Simulation summary

## Ga₂MgGeN₄ (space group Pmm2, no. 25)
HISS results
transverse speed of sound in a polycrystal: 4.471 km/s
elastic Debye temperature: 658.1 K

## LaScV2O8 (space group I-4m2)
PET-MAD-S 1.6 (machine-learned potential) results
transverse speed of sound in a polycrystal: 3.156 km/s
elastic Debye temperature: 443.5 K

## AgAuCu₃ (space group C2/c, no. 15)
PET-OMat-S (machine-learned potential) results
transverse speed of sound in a polycrystal: 1.543 km/s
elastic Debye temperature: 214.1 K

## Cd₄S₃O (space group Cm, no. 8)
DFT-PBEsol results
transverse speed of sound in a polycrystal: 1.743 km/s
elastic Debye temperature: 208.1 K

## CdHg2Te3 (space group Cmc21)
SevenNet-l3i5 (machine-learned potential) results
transverse speed of sound in a polycrystal: 1.302 km/s
elastic Debye temperature: 130.9 K

## Ca₂SiGeO₆ (space group Fm3̄m, no. 225)
DFT-PBEsol results
transverse speed of sound in a polycrystal: 5.483 km/s
elastic Debye temperature: 846.0 K

## B₅N₄As (space group I4̄, no. 82)
DFT-r2SCAN results
transverse speed of sound in a polycrystal: 8.114 km/s
elastic Debye temperature: 1367 K

## AuPdRhZr (space group Pmmm, no. 47)
DFT-PBEsol results
transverse speed of sound in a polycrystal: 2.722 km/s
elastic Debye temperature: 359.7 K